Relaxed structures from a DFT study of Se on As's site at the As core of the 90° Shockley partial in GaAs (F-43m)

They can include metastable forms and reference structures, such as a clean host or a free molecule. Learned potentials proposed many of the starting structures, and made any amorphous part.

The defect in the dipole's cell (As287Ga288Se, charge -2, net moment 1 μB), relaxed in r2SCAN:
576
Lattice="19.6274 -19.6999 0.0151 21.968 19.6999 -0.0305 0 0 16.0337" pbc="T T T"
As 20.428 -16.832 0.012
Ga 22.716 -15.999 0.011
As 15.659 -13.563 0.008
As 22.62 -13.541 0.006
Ga 17.979 -12.73 0.009
As 10.975 -10.285 0.014
As 17.96 -10.267 0.007
Ga 20.28 -9.444 0.004
As 20.32 -6.985 0.005
Ga 22.637 -6.155 0.001
Ga 29.5 -6.203 0.006
Ga 8.602 -6.122 0.014
As 29.562 -3.765 0.011
As 36.248 -3.797 0.019
As 8.512 -3.663 0.016
As 22.753 -3.698 0.003
Ga 3.823 -2.867 0.012
Ga 18.189 -2.877 0
Ga 25.07 -2.861 -0.003
As 38.237 -0.451 -0.012
As 18.524 -0.431 0
As 25.344 -0.41 -0.005
Ga 35.894 0.293 -0.001
Ga 1.128 0.41 0.022
As 35.408 2.754 -0.004
As 21.13 2.866 -0.003
As 28.096 2.857 0.003
Ga 30.51 3.606 0.044
Ga 23.46 3.703 0
Ga 37.706 3.671 -0.019
Ga 16.638 3.75 -0.003
As 30.572 6.095 0.016
As 16.71 6.184 -0.002
As 23.577 6.16 -0.004
Ga 32.924 6.912 -0.008
Ga 19.004 6.99 -0.008
Ga 25.907 6.979 0.002
As 19.027 9.434 -0.007
As 25.947 9.44 -0.006
Ga 14.432 10.223 0.008
Ga 21.324 10.263 -0.012
Ga 28.275 10.258 0.002
As 14.409 12.657 0.035
As 21.29 12.714 -0.016
As 28.252 12.723 -0.011
Ga 16.695 13.477 -0.003
Ga 23.59 13.542 -0.017
As 23.49 15.995 -0.024
Ga 18.863 16.794 -0.014
Ga 31.85 -2.967 0.088
As 3.47 -0.416 0.078
Ga 7.917 0.4 0.056
As 32.249 -0.582 0.217
Ga 13.886 0.619 0.27
Ga 11.643 0.612 1.304
Ga 12.181 -6.061 1.94
As 12.244 -3.575 1.851
As 34.693 -0.512 1.933
As 10.965 2.934 1.894
Ga 8.704 7.024 1.942
As 16.968 -16.834 2.007
Ga 19.268 -15.998 2.013
As 19.163 -13.542 2.01
As 26.046 -13.5 1.986
Ga 14.457 -12.769 2.015
Ga 21.467 -12.72 2.008
As 14.462 -10.28 2.007
As 21.436 -10.264 2.006
As 28.312 -10.244 1.983
Ga 30.623 -9.484 1.992
Ga 9.819 -9.406 2.022
Ga 16.794 -9.446 2.013
Ga 23.738 -9.431 2.005
As 30.621 -7.06 1.994
As 16.838 -6.975 2.018
As 23.768 -6.981 2.004
As 9.833 -6.909 2.012
Ga 19.174 -6.16 2.012
Ga 26.074 -6.167 1.997
As 5.038 -3.67 2.024
As 19.3 -3.7 2.02
As 26.165 -3.715 1.996
Ga 21.636 -2.863 2.009
Ga 28.469 -2.91 1.997
Ga 35.144 -2.892 2.01
Ga 14.685 -2.815 1.979
As 28.723 -0.459 1.952
As 21.913 -0.412 2.018
Ga 17.495 0.405 2.033
Ga 24.245 0.434 1.999
Ga 39.319 0.413 1.982
As 4.238 2.873 2
As 17.709 2.863 2.002
As 24.602 2.877 2.008
Ga 34.148 3.52 1.996
Ga 20.012 3.694 2.006
Ga 26.973 3.688 2.021
Ga 6.491 3.759 1.96
Ga 13.207 3.825 1.966
As 34.094 6.038 1.991
As 20.125 6.149 1.998
As 13.267 6.244 1.994
As 27.071 6.153 2.009
Ga 29.428 6.937 2.03
Ga 15.573 6.989 2
Ga 22.434 6.985 2.001
As 15.584 9.423 2.006
As 22.475 9.442 1.995
As 29.461 9.427 2.006
Ga 17.877 10.237 2
Ga 24.788 10.273 1.997
As 17.847 12.677 1.999
As 24.769 12.733 1.991
Ga 20.128 13.522 1.99
Ga 27.086 13.569 1.996
As 20.032 15.969 1.983
Ga 22.304 16.812 1.981
As 22.005 19.269 1.99
Ga 32.9 -6.228 2.064
As 32.887 -3.799 2.123
Ga 7.356 -2.792 2.062
As 15.206 -0.404 2.06
Ga 4.663 0.425 2.066
As 31.694 2.73 2.056
As 7.046 -0.337 2.202
Ga 31.072 0.301 2.176
As 11.754 -0.363 3.632
Ga 11.195 -2.754 3.912
Ga 27.658 0.39 3.941
Ga 35.88 0.38 3.854
Ga 9.854 3.809 3.923
As 9.845 6.242 3.938
As 20.435 -16.827 4.019
Ga 22.725 -15.996 4.021
As 15.68 -13.549 4.014
As 22.617 -13.544 4.013
Ga 17.997 -12.723 4.014
Ga 24.907 -12.717 4.006
As 10.981 -10.277 4.021
As 17.972 -10.263 4.013
As 24.867 -10.271 4.005
Ga 27.163 -9.466 3.993
Ga 13.303 -9.401 4.002
Ga 20.29 -9.442 4.011
As 20.33 -6.985 4.011
As 27.166 -7.035 4
As 13.325 -6.909 3.982
Ga 29.475 -6.31 3.994
Ga 22.644 -6.152 4.007
Ga 15.68 -6.117 4.021
Ga 8.68 -6.009 4.023
As 29.478 -3.901 3.98
As 36.263 -3.764 4.002
As 22.764 -3.698 4.007
As 15.776 -3.65 4.032
As 8.708 -3.498 4.03
Ga 3.8 -2.876 4.018
Ga 18.158 -2.856 4.023
Ga 25.08 -2.87 4
As 3.468 -0.42 4.022
As 25.342 -0.419 3.999
As 38.228 -0.432 3.976
Ga 1.151 0.42 4.005
Ga 14.051 0.395 4.047
As 28.14 2.824 4.02
As 35.437 2.825 3.992
As 14.277 2.871 3.955
As 21.137 2.869 4.012
As 7.572 3.002 3.99
Ga 16.573 3.68 3.998
Ga 23.466 3.709 4.009
Ga 37.748 3.69 3.979
As 16.679 6.134 4
As 30.597 6.069 4.044
As 23.587 6.169 4.004
Ga 32.94 6.923 3.995
Ga 12.136 7.029 3.997
Ga 18.979 6.957 4.001
Ga 25.918 6.998 4.005
As 19.016 9.406 3.998
As 12.133 9.455 4
As 25.968 9.465 4
Ga 14.442 10.218 4.01
Ga 21.312 10.248 3.999
Ga 28.304 10.3 4.001
As 14.429 12.645 4.024
As 21.284 12.701 3.994
As 28.312 12.785 3.994
Ga 16.703 13.496 4
Ga 23.582 13.533 3.993
As 23.477 15.985 3.987
Ga 18.884 16.812 3.984
Ga 31.706 -3.027 4.135
As 18.497 -0.411 4.089
Ga 20.835 0.419 4.05
Ga 30.583 3.565 4.069
Ga 8.077 0.614 4.289
As 31.21 -0.626 4.591
Ga 10.313 0.604 5.328
As 28.932 -0.598 5.773
As 34.895 -0.466 5.887
As 10.937 2.93 5.905
As 16.967 -16.83 6.025
Ga 19.271 -16 6.027
As 19.163 -13.542 6.023
As 26.043 -13.498 6.025
Ga 14.506 -12.715 6.016
Ga 21.468 -12.722 6.021
As 21.435 -10.265 6.018
As 14.485 -10.244 6.005
As 28.312 -10.249 5.998
Ga 30.615 -9.465 6.021
Ga 9.821 -9.405 6.024
Ga 16.816 -9.431 6.015
Ga 23.737 -9.435 6.009
As 16.857 -6.969 6.011
As 23.766 -6.985 6.012
As 30.615 -7.037 6.022
As 9.832 -6.91 6.026
Ga 32.918 -6.277 6.045
Ga 19.191 -6.155 6.015
Ga 26.074 -6.185 6.006
Ga 12.178 -6.061 6.006
As 5.013 -3.697 6.014
As 19.321 -3.7 6.013
As 26.155 -3.738 6.007
As 12.231 -3.571 6.005
Ga 28.461 -2.993 5.968
Ga 21.658 -2.865 6.016
Ga 35.115 -2.931 5.984
Ga 7.317 -2.812 6.014
As 21.981 -0.418 6.029
Ga 24.304 0.435 6.017
Ga 39.334 0.42 5.976
As 4.231 2.879 6.017
As 17.683 2.861 6.011
As 24.614 2.883 6.011
Ga 13.227 3.722 5.969
Ga 19.999 3.685 6.008
Ga 26.977 3.695 5.993
Ga 34.252 3.667 6.014
Ga 6.494 3.761 6.02
As 20.117 6.143 6.007
As 34.155 6.137 6.003
As 13.253 6.172 5.987
As 27.074 6.159 6.007
Ga 8.708 7.013 5.961
Ga 15.554 6.962 6.002
Ga 22.427 6.979 6.004
Ga 29.426 6.958 6.019
As 15.579 9.4 6.008
As 22.47 9.435 6.002
As 29.459 9.441 6.008
Ga 17.874 10.222 5.999
Ga 24.784 10.263 6.001
As 17.853 12.663 5.991
As 24.759 12.719 5.996
Ga 20.132 13.524 5.997
Ga 27.074 13.55 5.991
As 20.039 15.976 5.988
Ga 22.314 16.822 5.995
As 22.042 19.284 5.997
As 32.895 -3.851 6.078
Ga 14.64 -2.786 6.059
As 6.763 -0.401 6.096
Ga 4.484 0.416 6.062
Ga 17.309 0.416 6.083
As 31.92 2.798 6.09
As 14.919 -0.334 6.202
Ga 32.632 0.407 6.28
As 10.205 -0.388 7.636
Ga 10.821 -2.777 7.912
Ga 27.917 0.418 7.919
Ga 35.952 0.364 7.898
Ga 9.869 3.779 7.926
As 20.431 -16.827 8.039
Ga 22.72 -15.995 8.034
As 15.677 -13.544 8.028
As 22.623 -13.536 8.027
Ga 17.996 -12.718 8.03
Ga 24.904 -12.672 8.017
As 10.983 -10.266 8.033
As 17.97 -10.255 8.026
As 24.882 -10.228 8.016
Ga 13.315 -9.427 8.014
Ga 20.29 -9.436 8.024
Ga 27.186 -9.422 8.002
As 13.358 -6.951 7.99
As 20.332 -6.976 8.024
As 27.212 -6.976 8.013
Ga 29.52 -6.184 8.025
Ga 8.603 -6.121 8.031
Ga 15.706 -6.146 8.018
Ga 22.651 -6.148 8.02
As 36.259 -3.801 7.973
As 8.512 -3.662 8.034
As 15.835 -3.688 8.014
As 22.78 -3.689 8.021
As 29.58 -3.73 8.014
Ga 3.827 -2.866 8.035
Ga 18.195 -2.871 8.021
Ga 25.107 -2.856 8.012
As 18.532 -0.426 8.022
As 25.514 -0.415 7.957
As 38.26 -0.443 7.983
Ga 20.856 0.418 8.014
As 35.444 2.806 8.015
As 7.627 2.883 8
As 21.131 2.868 8.013
As 28.184 2.862 7.974
As 14.352 3.002 8.006
Ga 30.6 3.608 8.045
Ga 23.462 3.706 8.007
Ga 37.751 3.693 8.011
Ga 16.633 3.754 8.014
As 30.601 6.098 8.016
As 9.838 6.214 7.961
As 16.706 6.187 8.012
As 23.577 6.162 8.009
Ga 32.943 6.939 8.009
Ga 12.134 6.996 7.99
Ga 19.001 6.991 8.009
Ga 25.907 6.98 8.007
As 12.131 9.428 8.001
As 19.027 9.434 8.008
As 25.947 9.441 8.007
Ga 14.44 10.197 8.014
Ga 21.324 10.263 8.006
Ga 28.274 10.264 8.009
As 14.426 12.625 8.03
As 21.293 12.714 8.003
As 28.252 12.727 8.002
Ga 16.706 13.463 7.988
Ga 23.593 13.543 8.003
As 23.494 15.996 8
Ga 18.876 16.794 7.988
Ga 31.906 -3.029 8.136
As 3.479 -0.414 8.11
Ga 1.143 0.416 8.066
Ga 7.916 0.401 8.076
Ga 13.881 0.62 8.289
As 32.494 -0.645 8.537
Ga 11.641 0.612 9.323
As 34.734 -0.619 9.764
As 12.245 -3.574 9.869
As 10.964 2.934 9.912
As 16.968 -16.834 10.043
Ga 19.272 -15.996 10.043
As 19.163 -13.541 10.034
As 26.046 -13.497 10.006
Ga 14.461 -12.767 10.034
Ga 21.469 -12.716 10.03
As 14.464 -10.278 10.026
As 21.442 -10.259 10.026
As 28.307 -10.241 10.004
Ga 30.612 -9.477 10.019
Ga 9.821 -9.402 10.041
Ga 16.797 -9.444 10.032
Ga 23.745 -9.423 10.024
As 16.843 -6.973 10.036
As 23.783 -6.971 10.023
As 30.608 -7.047 10.029
As 9.834 -6.907 10.031
Ga 19.181 -6.156 10.03
Ga 26.091 -6.151 10.017
Ga 12.182 -6.058 9.96
As 5.039 -3.672 10.045
As 19.315 -3.695 10.036
As 26.198 -3.696 10.02
Ga 35.147 -3.032 9.989
Ga 21.656 -2.858 10.024
Ga 28.511 -2.899 10.024
Ga 14.685 -2.814 9.996
As 21.981 -0.41 10.013
As 28.811 -0.445 10.011
Ga 17.493 0.409 10.047
Ga 24.348 0.425 9.977
Ga 39.275 0.412 10.018
As 4.241 2.874 10.021
As 17.708 2.867 10.017
As 24.621 2.876 9.999
Ga 34.145 3.529 10.022
Ga 20.011 3.698 10.019
Ga 26.987 3.678 9.994
Ga 6.492 3.761 9.98
Ga 13.206 3.824 9.983
As 34.096 6.044 10.009
As 27.079 6.148 10.002
As 13.267 6.242 10.012
As 20.124 6.153 10.015
Ga 8.703 7.026 9.962
Ga 15.574 6.985 10.018
Ga 22.433 6.986 10.014
Ga 29.427 6.957 10.018
As 15.585 9.416 10.023
As 22.474 9.443 10.013
As 29.459 9.44 10.01
Ga 17.876 10.237 10.012
Ga 24.789 10.271 10.012
As 17.844 12.678 10.007
As 24.769 12.731 10.01
Ga 20.126 13.521 10.006
Ga 27.087 13.567 10.013
As 20.024 15.97 9.997
Ga 22.298 16.814 9.999
As 21.974 19.27 10.014
Ga 32.92 -6.338 10.073
As 32.916 -3.929 10.127
Ga 7.357 -2.793 10.082
As 15.205 -0.402 10.076
Ga 4.669 0.426 10.094
As 31.682 2.778 10.106
As 7.05 -0.337 10.225
Ga 31.101 0.371 10.22
As 11.754 -0.363 11.65
Ga 11.196 -2.754 11.93
Ga 9.855 3.808 11.941
As 20.439 -16.827 12.042
Ga 22.729 -15.992 12.042
As 15.652 -13.582 12.036
As 22.622 -13.537 12.033
Ga 17.976 -12.741 12.036
Ga 24.913 -12.704 12.025
As 10.98 -10.284 12.04
As 17.963 -10.277 12.031
As 24.88 -10.252 12.025
Ga 13.3 -9.407 12.023
Ga 20.284 -9.448 12.029
Ga 27.177 -9.434 12.015
As 20.332 -6.988 12.028
As 27.194 -6.99 12.024
As 13.325 -6.913 12
Ga 29.498 -6.217 12.035
Ga 15.679 -6.12 12.038
Ga 22.648 -6.148 12.025
Ga 8.68 -6.01 12.042
As 29.532 -3.774 12.044
As 36.253 -3.785 12.029
As 15.778 -3.651 12.047
As 22.779 -3.693 12.024
As 8.709 -3.5 12.048
Ga 3.795 -2.878 12.036
Ga 18.16 -2.855 12.034
Ga 25.101 -2.857 12.026
As 38.084 -0.453 11.958
As 3.455 -0.423 12.039
As 25.394 -0.407 12.013
Ga 35.651 0.295 12.05
Ga 1.133 0.415 12.026
Ga 20.857 0.417 12.038
Ga 27.72 0.436 12.018
As 35.375 2.764 12.019
As 14.28 2.87 11.971
As 21.144 2.868 12.017
As 28.105 2.872 12.027
As 7.574 3.001 12.008
Ga 16.575 3.683 12.015
Ga 23.476 3.702 12.011
Ga 37.707 3.65 12.011
As 16.679 6.137 12.021
As 30.571 6.126 12.041
As 9.845 6.24 11.956
As 23.591 6.164 12.012
Ga 32.932 6.913 12.022
Ga 12.135 7.026 12.014
Ga 18.979 6.962 12.019
Ga 25.923 6.988 12.01
As 19.012 9.413 12.017
As 12.131 9.451 12.016
As 25.97 9.458 12.01
Ga 14.446 10.195 12.036
Ga 21.31 10.249 12.016
Ga 28.303 10.298 12.015
As 21.278 12.702 12.013
As 28.313 12.782 12.01
Ga 16.699 13.48 12.015
Ga 23.578 13.531 12.01
As 23.469 15.984 12.005
Ga 18.864 16.805 11.996
Ga 31.824 -3.054 12.123
As 18.511 -0.411 12.09
Ga 14.051 0.395 12.063
Ga 30.5 3.655 12.085
As 14.433 12.614 12.061
Se 32.134 -0.609 12.192
Ga 8.082 0.613 12.308
Ga 10.317 0.605 13.346
As 10.941 2.93 13.922
As 16.947 -16.849 14.04
Ga 19.255 -16.011 14.041
As 19.154 -13.551 14.04
As 26.044 -13.497 14.041
Ga 14.448 -12.778 14.037
Ga 21.462 -12.724 14.037
As 14.459 -10.288 14.021
As 21.435 -10.265 14.034
As 28.312 -10.247 14.014
Ga 16.793 -9.457 14.032
Ga 30.612 -9.461 14.032
Ga 9.819 -9.409 14.043
Ga 23.738 -9.427 14.026
As 16.845 -6.989 14.026
As 23.774 -6.973 14.03
As 30.612 -7.034 14.04
As 9.832 -6.914 14.043
Ga 19.18 -6.167 14.029
Ga 26.082 -6.151 14.029
Ga 12.177 -6.063 14.023
As 5.012 -3.702 14.03
As 19.312 -3.709 14.024
As 26.184 -3.699 14.036
As 12.232 -3.573 14.021
Ga 21.65 -2.871 14.024
Ga 35.168 -2.92 14.048
Ga 7.316 -2.814 14.03
As 21.964 -0.422 14.029
As 28.785 -0.439 14.027
Ga 24.28 0.435 14.014
Ga 39.242 0.39 13.977
As 4.235 2.878 14.032
As 17.688 2.861 14.025
As 24.598 2.882 14.026
Ga 34.12 3.501 14.045
Ga 13.23 3.72 13.985
Ga 20.006 3.683 14.02
Ga 26.951 3.706 14.033
Ga 6.497 3.762 14.036
As 34.088 6.026 14.023
As 20.121 6.142 14.021
As 13.256 6.169 14.002
As 27.064 6.167 14.026
Ga 8.708 7.014 13.976
Ga 15.555 6.963 14.027
Ga 22.433 6.973 14.018
Ga 29.413 6.969 14.046
As 15.577 9.402 14.042
As 22.471 9.431 14.017
As 29.454 9.447 14.028
Ga 17.87 10.23 14.022
Ga 24.786 10.256 14.016
As 17.84 12.673 14.022
As 24.758 12.714 14.011
Ga 20.12 13.527 14.015
Ga 27.073 13.544 14.009
As 20.019 15.978 14.008
Ga 22.296 16.822 14.008
As 21.985 19.28 13.995
Ga 32.912 -6.269 14.067
As 32.927 -3.854 14.117
Ga 28.492 -2.884 14.053
Ga 14.641 -2.786 14.073
As 34.713 -0.553 14.108
As 6.763 -0.403 14.11
Ga 4.484 0.414 14.072
Ga 17.317 0.415 14.089
As 31.667 2.747 14.068
As 14.924 -0.334 14.214
Ga 31.14 0.309 14.253
As 10.206 -0.389 15.652
Ga 10.821 -2.778 15.928
Ga 9.871 3.779 15.941
Ga 24.9 -12.677 16.032
As 24.875 -10.235 16.031
Ga 13.305 -9.44 16.027
Ga 27.178 -9.431 16.017
As 13.353 -6.961 16.005
As 27.197 -6.989 16.028
Ga 15.7 -6.153 16.032
As 15.83 -3.694 16.028
Ga 20.844 0.417 16.022
Ga 27.667 0.423 15.996
As 7.63 2.882 16.015
As 14.356 3.002 16.022
As 9.84 6.214 15.975
Ga 12.137 6.995 16.002
As 12.134 9.426 16.008
